monoclinic HfO₂, P_O, on the O site with 3 Hf neighbours at a mean 2.08 Å, net spin 1 μB at charge 0 and 0 μB at charge -1; DFT-HSE06 (remark: one charge is never the lowest (negative U); such values missed their lab check); reorganisation energy λ for q = 0, starting at the q = -1 equilibrium geometry: 0.93 eV; S (q = 0, from the q = -1 geometry): 23; effective harmonic phonon energy of the q = 0 potential energy curve in the 0/-1 configuration coordinate diagram: 33 meV; reorganisation energy λ for q = -1, starting at the q = 0 equilibrium geometry: 0.97 eV; S (q = -1, from the q = 0 geometry): 23; effective harmonic phonon energy of the q = -1 potential energy curve in the 0/-1 configuration coordinate diagram: 35 meV